## In0.125Al0.8125Ga0.0625As0.6875P0.3125/Al0.5625Ga0.4375As on GaP0.875Sb0.125(110)
HSE06 with spin–orbit coupling results
conduction-band edge of the second layer above that of the first layer: 0.185 eV
valence-band edge of the first layer above that of the second layer: -0.257 eV
calculated band gap E<sub>g</sub> of the first layer: 1.64 eV
calculated band gap E<sub>g</sub> of the second layer: 1.56 eV